O-vacancy defect in low-density a-InGaZnO4 (4.75 g cm⁻³), structure 3, 168 atoms per cell; HISS (remark: a learned potential made the glass; not checked against measurements); E_m (long-range, from the deepest site), q = +2 1.64 eV